Simulation summary

ordered Hg₀.₂₅Zn₀.₇₅S₀.₂₅Se₀.₇₅ in Cm, No. 8
functional: Stillinger-Weber (force field)
remark: without LO-TO splitting
highest phonon wavenumber at q = 0 (without LO–TO splitting): 429 1/cm